Computed values

- Re segregant at the Ti-terminated Cu(111)/TiN(111) coincidence interface, solute coverage 1 atom per 0.66 nm², 4:3 coincidence cell, 30° rotation, TiN strained -2.4% and -2.4%: r2SCAN (remark: not checked against measurements; an idealized interface, with no sites tried inside the TiN) ΔE<sub>seg</sub> for the most stable segregation site, bulk Cu substitutional reference (negative = attractive) -1.17 eV
- Ni solute at a Σ27 [1-10](115) symmetric tilt GB in FCC Cu, 1.00 nm² per solute atom: RPBE (remark: the same calculation in r2SCAN missed its lab check) ΔE<sub>seg</sub> for the most stable segregation site, bulk Cu substitutional reference (negative = attractive) -0.03 eV
- Y at the Cu(111)/β-Si<sub>3</sub>N<sub>4</sub>(0001) coincidence interface, solute coverage 1 atom per 0.50 nm², 9:1 coincidence cell, 0° rotation, Si<sub>3</sub>N<sub>4</sub> strained -0.3% and -0.3%: RPBE (remark: not checked against measurements; an idealized interface, with no sites tried inside the Si3N4) ΔE<sub>seg</sub> for the most stable segregation site, bulk Cu substitutional reference (negative = attractive) -2.27 eV
- fluorine at the coincidence-lattice interface between the (111) face of Cu and the (0001) face of Ti, lowest-energy interstitial site, 1 solute atom per 0.66 nm², 4:3 surface-cell match, 30° rotation, Ti strains of -0.6% and -0.6%: r2SCAN (remark: not checked against measurements; an idealized interface, with no sites tried inside the Ti) segregation energy relative to a substitutional site in bulk Cu (negative = favorable segregation) -2.42 eV
- niobium at the coincidence-lattice interface between the (111) face of Cu and the (0001) face of Ru, in place of copper at 3.2 Å from the interface, solute coverage of one atom per 0.72 nm², 13 surface cells matched to 12, twisted by 16.1°, ruthenium under -2.7% and -2.7% strain: r2SCAN (remark: not checked against measurements; an idealized interface, with no sites tried inside the Ru) segregation energy relative to a substitutional site in bulk Cu (negative = favorable segregation) -0.33 eV
- Nb at the coincidence interface of Cu(111) with bcc Ta(110), one solute atom per 0.78 nm², matched at 14:10 surface cells, rotated by 10.2°, Ta strained by 3.1% and -2.7%: RPBE (remark: not checked against measurements; an idealized interface, with no sites tried inside the Ta) ΔE<sub>seg</sub> for the most stable segregation site, bulk Cu substitutional reference (negative = attractive) -0.82 eV
- palladium at the coincidence-lattice interface between Cu(111) and the C-terminated (-1-1-1) face of cubic 3C-SiC, solute coverage 1 atom per 0.72 nm², 13:9 coincidence cell, 13.9° rotation, SiC strained -1.4% and -1.4%: PBEsol (remark: not checked against measurements; an idealized interface, with no sites tried inside the SiC) ΔE<sub>seg</sub> for the most stable segregation site, bulk Cu substitutional reference (negative = attractive) 0.01 eV